scalar-relativistic MP2 gives a pair of neutral Te and Re atoms in vacuum (lowest-energy state found, separate α and β spatial orbitals) (remark: unlike r2SCAN's) a number of unpaired electrons (n_α − n_β) at r = 2 Å of 3.

RPBE//rev-vdW-DF2 gives CH₂NH₂ adsorbed on the Co/Si termination of CoSi₂(110) (remark: the same calculation in rev-vdW-DF2 missed its lab check) a reaction energy to form it from the gases CH₄, NH₃ and H₂ of 1.02 eV.

r2SCAN gives an O atom (bonded to 1 In, 1 Ga and 2 Zn; 2.68 Å from the defect) at interstitial H (charge +1; as a hydroxyl; nearest metals Zn at 2.3 Å, In at 2.5 Å, Zn at 2.6 Å, Ga at 2.6 Å and Zn at 2.8 Å) in InGaZnO₄ (amorphous) (remark: such values missed their lab check; a learned potential made the glass) a ¹⁷O C_Q of 1.25 MHz and a η_Q of 0.73.

transition-state theory on r2SCAN-D4//PBE0-D3(BJ) with Lindemann falloff predicts that the gas-phase reaction Sc(Me-amd)3 → Sc(CH3NC(CH3)NCH2)(Me-amd) + HMe-amd (HMe-amd: N,N'-dimethylacetamidine, Me-amd: N,N'-dimethylacetamidinate) (remark: the same calculation in ωB97M-V missed its lab check on main-group rates; the saddle lies below the separated products; a bond opens before this saddle, over an unknown barrier) has a log k upper limit (base 10, k in s⁻¹) at 300 °C and 100 Pa N₂ of -7.8.

PBEsol ΔSCF on r2SCAN+rVV10 geometries gives a surface Hf atom (bonded to 6 O, and to N of the adsorbate; 1.8 Å below the adsorbate-free surface's top heavy atom; one of 2 alike) beside the adsorbed product of the step O-Hf(NEtMe)3* + O3 → O-Hf(NEtMe)2(NMeCHMe-OOOH)* (earlier: Hf(NEtMe)4 binds at O-H and loses NEtMe as HNEtMe) on hydroxylated m-HfO₂(-111) with terminal and bridging OH coverages of 2.3 and 2.3 nm⁻² (surface coverage 0.76 nm⁻²) (remark: its lab check passed, but had no case like this; the product may have lower forms; less sure for a transition metal in a compound) a Hf 4f7/2 chemical shift referenced to the substrate's own Hf 4f7/2 line of 0.01 eV.

RPBE gives a single Mo adatom on one layer of pseudomorphic Co on Cu(111) (remark: not checked against measurements; the added element's arrangement is assumed) a lowest hopping diffusion barrier of 0.335 eV.

transition-state theory on rev-vdW-DF2//r2SCAN+rVV10 predicts that the reaction Si2H6(g) → SiH3* + SiH3* (dissociative adsorption) at the two atoms of one dimer (bare Si and bare Si) on H-passivated Si(001)-2×1, except at the reaction site, with a single Sn atom in the closest non-bonded top-layer site of the same type (2.36 nm² surface cell) (remark: r2SCAN+rVV10 missed its lab check on barriers) has a log10(rate/s⁻¹) per free site from the gas at 1 Torr, 400 °C of 1.1, a log10(rate/s⁻¹) per free site from the gas at 1 Torr, 600 °C of 1.4, a log10(rate/s⁻¹) per free site from the gas at 1 Torr, 800 °C of 1.6, a log10(rate/s⁻¹) per free site from the gas at 1 Torr, 1000 °C of 1.8, a base-10 logarithm of the rate constant (s⁻¹) at 400 °C, with the adsorbed state as the initial state of 9.2 and a base-10 logarithm of the rate constant (s⁻¹) at 600 °C, with the adsorbed state as the initial state of 10.0.

TASK on r2SCAN+rVV10 geometries gives a short-circuited metal-ferroelectric-metal capacitor of P4mm KNbO₃(001) with MoO₂-terminated SrMoO₃(001) as the metal (monodomain ferroelectric of 17 cation planes with KO terminations, cubic-perovskite-type SrMoO₃ epitaxially strained to it, atomically sharp interfaces) (remark: the same calculation in HSE06 missed its lab check; sensitive to the k-mesh; carriers spilled into the film in r2SCAN+rVV10, so barriers and fields reflect a pinned band edge, not the interface) an electron barrier Φ_e at the interface with negative bound polarization charge of 0.11 eV, a Φ_n (P pointing toward the interface) of -0.45 eV, a p-type Schottky barrier with polarisation pointing away from the interface of 2.33 eV and a hole barrier Φ_h at the interface with positive bound polarization charge of 2.89 eV.

r2SCAN predicts that an O atom (bonded to 1 In, 1 Ga and 1 Zn; 2.60 Å from the defect) at an O vacancy holding two H (charge 0; as two H on metals; the missing O was bonded to 1 In, 2 Ga and 1 Zn; nearest metals Zn at 1.9 Å, Ga at 2.0 Å, In at 2.2 Å, Ga at 3.0 Å and Ga at 3.2 Å) in amorphous In-Ga-Zn oxide (In:Ga:Zn = 1:2:1) (remark: not checked against measurements; a learned potential made the glass; includes a lasting rearrangement of the glass; with the core hole its sign may differ) has an initial-state O 1s core-level binding energy shift relative to the O average in the defect-free film of -0.12 eV and a ΔE_B(O 1s, initial state) with respect to the same site in the defect-free cell of 0.18 eV.

transition-state theory on RPBE with PBEsol's prefactor predicts that Rh adatom (single) on Rh(111), top layer Rh_3Zn in composition (remark: not checked against measurements; the added element's arrangement is assumed) has a surface-diffusion hop rate per path, lowest-barrier direction, 25 °C of 760000 s⁻¹, a surface-diffusion hop rate per path, lowest-barrier direction, 100 °C of 1.5e+07 s⁻¹, a surface-diffusion hop rate per path, lowest-barrier direction, 250 °C of 4.5e+08 s⁻¹ and a surface-diffusion hop rate per path, lowest-barrier direction, 400 °C of 2.9e+09 s⁻¹.

LDA predicts that Hf₀.₅Zr₀.₅O₂ in the polar orthorhombic Pca2_1 structure with Ga replacing 6.25% and Sc replacing 6.25% of the cations, charge-balanced by vacancies on 3.12% of the O sites (zero pressure, one Hf₁₄Zr₁₄Ga₂Sc₂O₆₂ SQS) (remark: not checked against measurements; a more distorted form of the stress-free polar phase is lower) has a calculated energy gap (counting any defect levels) of 3.68 eV.

HISS gives the self-trapped-hole peroxide state (q = +2) in a-In-Ga-Zn-O with In:Ga:Zn = 10:1:1 (within a few Å of an O atom contributing to the VBM, initially fourfold coordinated by Ga (1.89 Å) and In (2.10, 2.25, 2.38 Å)) (remark: a learned potential made the glass; not checked against measurements, and a related check on crystals missed; a single hole may be bound too weakly; one site in one model; includes a lasting rearrangement of the glass) a charge-state transition level (+2/+1) under the CBM of 1.27 eV and a charge-state transition level (+2/+1) referenced to the VBM of 1.78 eV.

PBE0-D3(BJ)//ωB97X-D3(BJ) predicts that the gas-phase dissociation AlH(NMe3) → Al(NMe3) + H (remark: not checked against measurements) has an energy required to break the bond at T = 0 K of 2.92 eV.

rev-vdW-DF2//r2SCAN+rVV10 gives (cyclopentadienyl)tris(dimethylamido)hafnium adsorbed on a full inhibitor layer of methanethiol (bound by MeSH → CH3S* + ½ H2; 6.3 per nm²) on clean (0001) surface of ruthenium (1.57 nm² supercell) (remark: not checked against measurements) an energy of molecular adsorption, with negative values meaning bound of -0.55 eV.

scalar-relativistic PBE0 gives a pair of neutral Sc and Pd atoms in vacuum (lowest electronic state found, relative to the separated-atom limit) (remark: not checked against measurements) an interaction energy at a separation of 0.6 Å of 952.7 eV, an interaction energy at a separation of 0.7 Å of 538.9 eV, an interaction energy at a separation of 0.8 Å of 309.1 eV, an interaction energy at a separation of 0.9 Å of 183.4 eV, an interaction energy at a separation of 1 Å of 111.8 eV and an interaction energy at a separation of 1.1 Å of 68.76 eV.

HSE06 predicts that Cl_S in free-standing monolayer 1T-HfS₂ (remark: a shallow level, mostly set by the cell's size; depends on the cell's size; such values missed their lab check) has a charge-state transition level (+1/0) referenced to the VBM of 1.91 eV, a charge-state transition level (+1/0) under the CBM of 0.27 eV and a (+1/0) transition level referenced to vacuum of -5.15 eV.